{"formula": "aqueous species BF3(OH)⁻", "case": "tetrahedrally coordinated, S = 0 state", "xc": "ωB97M-V/SMD//B3LYP-D4 with no outer waters", "Wiberg bond order from B to F": 0.69, "Wiberg bond order from B to hydroxide": 0.83}